DFT results

Q: What does r2SCANh give for Y3BiO7 [Cmcm]?
A: The calculated direct gap E_g^dir is 3.09 eV, the calculated energy gap including spin-orbit interaction is 2.89 eV, the density ρ is 6.47 g/cc and the ΔE vs. competing phases is 10 meV atom⁻¹.

Task: estimate the r2SCAN+U+rVV10 result for anatase TiO2 [I41/amd].
Answer: calculated direct gap E_g^dir 3.04 eV
Measurements on it find a smallest direct gap of 3.5 eV (anatase).